Calculated properties

Na3Al2P3O12 (C2/c), gap: G0W0, wavelength: 193, thickness: 500 | r2SCAN with independent particles and G0W0's gap, at long wavelengths | zero-frequency IPA refractive index n(0) 1.52 | IPA birefringence Δn(0) in the static limit 0.005
CdP2O6 (I-4), gap: HSE06, wavelength: 589, thickness: 500 | r2SCAN with independent particles and HSE06's gap, at long wavelengths | zero-frequency IPA refractive index n(0) 1.57 | IPA birefringence Δn(0) in the static limit 0.028
MgCs3BrCl4 (I4/mcm), gap: HSE06, wavelength: 589, thickness: 500 | r2SCAN+rVV10 with independent particles and HSE06's gap, at long wavelengths | zero-frequency IPA refractive index n(0) 1.64 | IPA birefringence Δn(0) in the static limit 0.003
Al3BC3 (P63/mmc), gap: HSE06, wavelength: 589, thickness: 500 | r2SCAN with independent particles and HSE06's gap, at long wavelengths | zero-frequency IPA refractive index n(0) 2.43 | IPA birefringence Δn(0) in the static limit 0.481
Hf11CaRb2N16 (P-3m1), gap: HSE06, wavelength: 589, thickness: 500 | r2SCAN with independent particles and HSE06's gap, at long wavelengths | zero-frequency IPA refractive index n(0) 2.52 | IPA birefringence Δn(0) in the static limit 0.272
AlCsSiO4 (P31c), gap: HSE06, wavelength: 589, thickness: 500 | r2SCAN with independent particles and HSE06's gap, at long wavelengths | zero-frequency IPA refractive index n(0) 1.58 | IPA birefringence Δn(0) in the static limit 0.010 [measured: AlCsSiO4 (phase not stated): refractive index 1.574 (at 589 nm)]